Computed values

Crystal & Space group & System & Functional & Remark & Result \\
\hline
monoclinic HfO₂ with a fluorinated (001) face carrying bridging fluorine at an areal density of 7.6 nm⁻² & - & F atom (bonded to N; one of 3 alike) of intact adsorbed NF3, adsorption density 0.95 nm⁻² & HSE06 ΔSCF on r2SCAN+rVV10 geometries & its lab check passed, but had no case like this; one of several forms of this termination; the surface is metastable, as it has a lower form; at best metastable, as a reacted form is lower; less sure, as electrons probably drifted into a level that the hole pulls down & F 1s binding energy (referenced to the vacuum level of the adsorbate-free surface, calibrated to one measured line) 694.45 eV \\
splitting of an adsorbed H₂O₂ molecule into 2 OH adspecies on Co(0001) & - & - & rev-vdW-DF2 & not checked against measurements & reaction energy for separately adsorbed reactants and products -4.02 eV \\
the reaction SiHI3* → SiHI2* + I* on Si-terminated HfSi(210) (axes b < c < a) & - & - & harmonic transition-state theory on rev-vdW-DF2 & this method missed its lab check on barriers; an adsorbate has partly split; it probably has a faster way to split; further bonds break past the saddle & 200 °C forward rate constant, log10(k/s⁻¹) 11.6; 300 °C forward rate constant, log10(k/s⁻¹) 11.8; 400 °C forward rate constant, log10(k/s⁻¹) 11.9; 300 °C reverse rate constant per site at unit coverages, log10(k/s⁻¹) 3.6 \\
GaInO₄Zn & No. 160 & Asᵢ, ordered approximant, 1e20 defects/cc, each with charge +3, excl. free-carrier scattering, directional avg. & r2SCAN + T-matrix and Boltzmann transport & this method missed its lab check on dopants that give free carriers; the defect's scattering is probably a little low; the real, disordered material conducts heat much less well; rough, as an atom is too loosely held to be harmonic & κph at T = 200 K 16.2 W/mK; κph at T = 400 K 9.63 W/mK; κph at T = 600 K 6.97 W/mK \\
amorphous InGaZnO_x (In/Ga/Zn molar ratio 4/1/1) & - & In atom (bonded to 6 O at 2.07 to 2.32 Å), quenched structure 7, no defects & r2SCAN & such values missed their lab check, which had only other elements; a learned potential made the glass & nuclear quadrupole interaction constant C_Q(¹¹⁵In) 132 MHz; quadrupole asymmetry parameter η 0.26 \\
α-quartz SiO2 & P3221 & interstitial F, net spin 1 μB at charge 0 and 0 μB at charge -1 & r2SCAN & from an extrapolated curve; such barriers missed their lab check, and real ones can be far lower & classical hole trapping barrier from configuration-coordinate potential energy curves, defect charge -1 before capture 0.06 eV; Marcus hole-capture barrier, q = -1 0.00 eV \\
Al(C₂H₅)Cl₂ at Al-terminated ZrAl₃(110) (D0₂₃ phase) & - & - & rev-vdW-DF2 & - & adsorption-induced change in zero-point energy 0 eV; q_Bader(ads) -1.11 e; adsorbate-induced work function change, one adsorbate per 1.47 nm² 0.25 eV; highest harmonic wavenumber of the adsorbate 2963 cm-1 \\
ZrC & Fm-3m & added Ag atom, having taken the site of one C, which it pushed off & r2SCAN & - & QTAIM atomic charge q(Ag) -0.75 e; μ(Ag) 0 Bohr magnetons; relaxation volume 26.9 Å3; nearest Ag–C separation 2.55 angstrom; nearest Ag–Zr separation 2.58 angstrom \\
HCOOH(ad) → CHOH(ad) + O(ad) on Cp/Rh(211) (Cp precoverage 1.7 × 10¹⁴ cm⁻²) & - & cell cross-section 1.78 nm^2 & rev-vdW-DF2 & the barrier may be too high, as the path starts above the reactants' lowest state; the search may have missed a lower arrangement of the layer & TS O···C distance (bond cleavage) 1.99 angstrom; absolute value of the transition-state imaginary frequency, frozen slab 358 cm-1; q_Bader(ads) at the TS -0.66 e; ΔZPE‡ (forward) -0.05 eV \\
dissociation of adsorbed SiH₃CH₃ into adsorbed SiH₂CH₃ and H on Si/Ti-terminated C54 TiSi₂(131) (a < b < c setting) & - & - & RPBE//rev-vdW-DF2 & not checked against measurements & reaction energy for separately adsorbed reactants and products -0.58 eV \\
reaction SiH(CH3)3(g) → SiC(s) + H2(g) + 2 CH4(g) & - & - & r2SCAN+rVV10//rev-vdW-DF2 & not checked against measurements & ΔEel for the reaction -0.39 eV; ΔG_rxn (200 °C, each gas at 1 bar) -1.49 eV; ΔG_rxn (300 °C, each gas at 1 bar) -1.69 eV; ΔG_rxn (400 °C, each gas at 1 bar) -1.88 eV \\
hexagonal La₂O₃ & No. 164 & Cr_La, charge 0, spin 3/2, about Cs symmetry, nucleus: La with 7 O at 2.37 to 2.77 Å, 3.89 Å from the atom with the most spin, mean of 2 alike & HSE06 & hardly checked against measurements for such a metal; the isotropic part lacks core polarization & ¹³⁹La A-tensor principal component (smallest in magnitude) -0.91 MHz; intermediate-magnitude principal value of the ¹³⁹La hyperfine tensor -1.30 MHz; largest-magnitude principal value of the HFC tensor A(¹³⁹La) -1.63 MHz \\